Simulation summary

We ran DD-PBE0 on HSE06 geometries on Te_P–V_Ga in zinc-blende gallium phosphide (charge -1, spin 1/2, about Cs symmetry, nucleus: P with 4 Ga at 2.36 to 2.38 Å, 3.79 Å from the atom with the most spin, mean of 2 alike) (remark: the isotropic part lacks core polarization) and found that its isotropic ³¹P hyperfine coupling a is 36.2 MHz and its axial ³¹P hyperfine coupling b (A∥ = a + 2b) is 18.7 MHz.